Calculated properties

gas-phase reaction W(NtBu)2(NMe2)2 → W(NtBu)2(NMe2) + NMe2
functional: PBE0-D3(BJ)
remark: not checked against measurements
BDE at 298 K: 344.0 kJ/mol
entropy change of the reaction at 298 K and 1 bar: 198 J/(mol K)

amorphous Al2O3 with 7.2 OH per nm², reaction O-H* + MoO2Cl2 → O-MoO2Cl* + HCl at a full inhibitor layer of methanesulfonic acid (bound by MeSO3H + OH* → CH3SO3* + H2O; 3.6 per nm²), less one molecule per cell,, 1.11 nm² cell, gas at 10 Pa
functional: transition-state theory on rev-vdW-DF2//r2SCAN+rVV10
remark: not checked against measurements; one patch of a glass that a learned potential made; the slab has a lower form; with estimated vibrations
Ea(from adsorbed state, 400 °C) in the Arrhenius rate law: 1.28 eV
log10 of the rate constant from the adsorbed state in s⁻¹ at 400 °C: 3.6
log10 of the reactive sticking probability at 400 °C: -6.2

gaseous BF2Cl⁻, doublet, anion of: chlorodifluoroborane
functional: ωB97X-D3(BJ)
remark: the ion is at best metastable
distance between the central B atom and a coordinating F atom: 1.388 Å
d(B–Cl): 1.931 Å
bond angle ∠(Cl–B–F): 110 degrees
fluorine–boron–fluorine angle: 112 degrees

initially bare Mo(110), after adsorbing 3.6 S per nm², reaction H2S(g) → S(surface) + H2(g), 0.84 nm² cell
functional: RPBE//r2SCAN+rVV10
remark: r2SCAN+rVV10 missed its lab check
coverage-averaged reaction energy, 0 → this coverage: -2.64 eV

Mo3 Si1(110) [Pm3̄n], outer planes as cut: Si2/Mo2/Mo2/Mo2 at depths of 0.0/0.9/1.7/2.6 Å
functional: RPBE//rev-vdW-DF2
remark: not checked against measurements
surface energy (at mid-range chemical potentials): 1.89 J/m^2

D024 ZrPt₃ [P6₃/mmc], r2SCAN-relaxed structure
functional: r2SCAN+SOC + Boltzmann transport with a constant mean free path
remark: the same calculation in r2SCAN missed its lab check; so anisotropic that a polycrystal's value can lie far from the mean
295 K Hall concentration (unsigned, from the mean Hall coefficient): 1.10 ×10²² cm⁻³
carrier Hall mobility normalised to a mean free path of 1 nm at 295 K: 0.823 cm²/(V s)

4H-SiC, V(C)–Al(Si) center, 4H polytype, charge -2, spin 1/2, on the hexagonal site of Si and the quasi-cubic site of C, about Cs symmetry, nucleus: C with 4 Si at 1.85 to 1.91 Å, 3.73 Å from the atom with the most spin, mean of 2 alike
functional: r2SCAN on HSE06 geometries
N↑ − N↓ in the atom's Voronoi cell: 0.009 electrons

a-GaZnO (Ga:Zn = 1:5), Zn atom (bonded to 4 O; to 5 O without the defect; 4.00 Å from the defect) at interstitial H (charge -1; as H on metal; nearest metals Zn at 1.6 Å, Zn at 1.7 Å, Zn at 3.2 Å, Zn at 3.2 Å and Zn at 3.2 Å)
functional: HSE06 on r2SCAN geometries
remark: such values missed their lab check; a learned potential made the glass; usually not the lowest form at this charge; the sign means little, as η is near 1
C_Q (e²qQ/h) of ⁶⁷Zn: -43.6 MHz

amorphous InGaZnO4 of low density (5.24 g/cm³), O atom (of a hydroxyl; neighbours Zn at 2.20 Å (which has 4 O), In at 2.21 Å (5 O), In at 2.26 Å (5 O); H at 0.975 Å; 0.97 Å from the defect) at interstitial H (charge +1; as a hydroxyl; nearest metals Zn at 2.6 Å, In at 2.6 Å, In at 2.7 Å, Zn at 2.9 Å and Zn at 3.1 Å), 1 eV broadening, energy scale calibrated to ZnO's measured peak
functional: LAK with a full core hole on r2SCAN geometries
remark: such values missed their lab check; a learned potential made the glass
O K-edge onset energy (σ = 0.25 Mb): 533.49 eV
O K-edge XAS centroid (528–548 eV): 538.86 eV
oxygen K-shell absorption peak energy Ep (only peak): 535.5 eV

cubic BAs, V(B), minimum-energy configuration at every charge state
functional: DD-r2SCAN
remark: the spin is unsure; not checked against measurements
defect relaxation volume for q = 0: -0.2 Å³
slope of the defect formation energy versus biaxial strain in the (001) plane (tensile positive) for charge state 0: 3 meV/%
formation energy change per unit tensile strain under [110] uniaxial stress, defect charge 0: 2 meV/%

amorphous SiO2 with 4.1 OH per nm², band of the O-H stretch of hydrogen-bonded OH bonded to Si (the higher in wavenumber of 2 such; one mode per cell) at the reacting site before the step O-H* + SiMe2(NMe2)2 → O-SiMe(NMe2)2* + CH4, 1.5 nm² cell
functional: rev-vdW-DF2
remark: such values missed their lab check in r2SCAN+rVV10; one small patch, and a learned potential made the glass
harmonic vibrational wavenumber ν̃: 3445 1/cm

vacuum-separated ZrO₂ (111) slab containing 2 cation layers and constructed from the monoclinic structure (space group P21/c), H₂O adsorbed on both faces, 4 per 49 Å² on each
functional: one-shot HSE06 on r2SCAN+rVV10 orbitals and geometries
remark: not checked against measurements; sensitive to the arrangement of H
ΔIP vs. bare film (bulk VBM reference, mean of both surfaces): -0.75 eV